Computed values

PET-OMAD-S (machine-learned potential) gives tetragonal Mo5Nb3 in P4/mmm, tetragonal a stiffness matrix element C44 of 61.01 GPa, a Poisson's ratio (Hill) of 0.343, an isotropic aggregate VP of 5.717 km/s, a transverse sound velocity vt of the polycrystalline aggregate of 2.794 km/s and a ΘD (elastic) of 370.3 K.

PET-MAD-S 1.6 (machine-learned potential) gives rhombohedral ordered K0.2Na0.8Br in R-3m, rhombohedral a stiffness matrix element C44 of 15.31 GPa, a Poisson's ratio (Hill) of 0.254, an isotropic aggregate VP of 3.458 km/s, a transverse sound velocity vt of the polycrystalline aggregate of 1.986 km/s and a ΘD (elastic) of 216.1 K.

PET-MAD-S 1.6 (machine-learned potential) gives trigonal CdLiRbS2 in P3m1, trigonal a stiffness matrix element C44 of 21.49 GPa, a Poisson's ratio (Hill) of 0.263, an isotropic aggregate VP of 4.119 km/s, a transverse sound velocity vt of the polycrystalline aggregate of 2.337 km/s and a ΘD (elastic) of 265.9 K.

GGA-PBEsol gives rhombohedral Ga7N2P5 in R3m, rhombohedral a stiffness matrix element C44 of 49.27 GPa, a Poisson's ratio (Hill) of 0.271, an empirical-model Hv of 7.886 GPa, an isotropic aggregate VP of 6.050 km/s, a transverse sound velocity vt of the polycrystalline aggregate of 3.390 km/s and a ΘD (elastic) of 432.6 K.

MACE-MPA-0 (machine-learned potential) predicts that rhombohedral CGaW2 in R3m, rhombohedral has a stiffness matrix element C44 of 96.85 GPa, a Poisson's ratio (Hill) of 0.321, an isotropic aggregate VP of 4.679 km/s, a transverse sound velocity vt of the polycrystalline aggregate of 2.405 km/s and a ΘD (elastic) of 339.9 K.

MACE-MPA-0+D3(BJ) (machine-learned potential) gives tetragonal BaHf3O9Sr2 in P4/mmm, tetragonal a stiffness matrix element C44 of 85.93 GPa, a Poisson's ratio (Hill) of 0.249, an isotropic aggregate VP of 6.254 km/s, a transverse sound velocity vt of the polycrystalline aggregate of 3.616 km/s and a ΘD (elastic) of 493.6 K.

HSE predicts that cubic Al2CuRh in Fm-3m, cubic has a stiffness matrix element C44 of 104.2 GPa and a Poisson's ratio (Hill) of 0.342.

GGA-PBEsol gives rhombohedral ordered Pt3Te1.5Se0.5 in R3, rhombohedral a stiffness matrix element C44 of 24.75 GPa, a Poisson's ratio (Hill) of 0.374, an isotropic aggregate VP of 3.551 km/s, a transverse sound velocity vt of the polycrystalline aggregate of 1.593 km/s and a ΘD (elastic) of 196.4 K.

r²SCAN predicts that tetragonal SSiZr in P4/nmm, tetragonal has a stiffness matrix element C44 of 91.47 GPa, a Poisson's ratio (Hill) of 0.226, an isotropic aggregate VP of 7.110 km/s, a transverse sound velocity vt of the polycrystalline aggregate of 4.231 km/s and a ΘD (elastic) of 541.3 K.

SevenNet-l3i5 (machine-learned potential) predicts that tetragonal Al4Cu3Ti in P4/mmm, tetragonal (remark: doubtful: it relaxed to a cell whose proportions differ from the given one's by over 8%) has a stiffness matrix element C44 of 31.33 GPa, a Poisson's ratio (Hill) of 0.365, an isotropic aggregate VP of 5.568 km/s, a transverse sound velocity vt of the polycrystalline aggregate of 2.564 km/s and a ΘD (elastic) of 354.7 K.

MACE-MPA-0 (machine-learned potential) gives rhombohedral AlO4ScZn in R3m, rhombohedral a stiffness matrix element C44 of 58.71 GPa, a Poisson's ratio (Hill) of 0.327, an isotropic aggregate VP of 7.805 km/s, a transverse sound velocity vt of the polycrystalline aggregate of 3.961 km/s and a ΘD (elastic) of 591.8 K.

PET-MAD-S 1.6 (machine-learned potential) gives tetragonal Nb3W5 in P-4m2, tetragonal a stiffness matrix element C44 of 78.57 GPa, a Poisson's ratio (Hill) of 0.294, an isotropic aggregate VP of 4.790 km/s, a transverse sound velocity vt of the polycrystalline aggregate of 2.585 km/s and a ΘD (elastic) of 334.2 K.

EAM (force field) predicts that tetragonal CuMg2Ta in I4/mmm, tetragonal has a stiffness matrix element C44 of 42.93 GPa, a Poisson's ratio (Hill) of 0.323, an isotropic aggregate VP of 4.201 km/s, a transverse sound velocity vt of the polycrystalline aggregate of 2.148 km/s and a ΘD (elastic) of 270.9 K.

DFT-LDA gives tetragonal As5BGa2In2 in I-4m2, tetragonal a stiffness matrix element C44 of 48.63 GPa, a Poisson's ratio (Hill) of 0.280, an empirical-model Hv of 5.735 GPa, an isotropic aggregate VP of 4.695 km/s, a transverse sound velocity vt of the polycrystalline aggregate of 2.596 km/s and a ΘD (elastic) of 306.3 K.

SevenNet-0 (machine-learned potential) predicts that tetragonal Mg2SiTe4 in I-42m, tetragonal (remark: doubtful: it relaxed to a cell whose proportions differ from the given one's by over 8%) has a stiffness matrix element C44 of 13.85 GPa, a highest phonon frequency at q = 0 for the cell used in the calculation of 324.7 cm^-1, a Poisson's ratio (Hill) of 0.306, an isotropic aggregate VP of 3.062 km/s, a transverse sound velocity vt of the polycrystalline aggregate of 1.618 km/s and a ΘD (elastic) of 166.0 K.

PET-OMat-S (machine-learned potential) predicts that hexagonal Co5Ti in P-62m, hexagonal has a stiffness matrix element C44 of 67.42 GPa, a Poisson's ratio (Hill) of 0.311, an isotropic aggregate VP of 5.628 km/s, a transverse sound velocity vt of the polycrystalline aggregate of 2.949 km/s and a ΘD (elastic) of 436.8 K.